Calculated properties

compound  symmetry  lab value  method  remark  ΔH_f [eV/atom]
Pt₂FeCr  Pmmm  -  DFT-PBEsol  doubtful: it includes the strain energy of another functional's geometry  -0.21
GaBAsBi  R3m  -  rev-vdW-DF2  -  0.22
SnBiBr  P3m1  -  PBE+D3(BJ)  -  -0.19
rocksalt indium monoselenide  -  InSe (phase not stated): formation enthalpy -118 kJ/mol, or -0.6115 eV/atom (298.15 K)  rVV10  -  -0.46
PtRuSr  Imma  -  DFT-PBEsol  -  -0.25
Ag2FBr  Pmmn  -  DFT-PBE  -  -0.67
AlGa₂SbAs₂  I4̄m2  -  DFT-PBE  -  -0.30
Bi₅Sb₃Se₁₂  Pm  -  MACE-MPA-0+D3(BJ) (machine-learned potential)  -  -0.38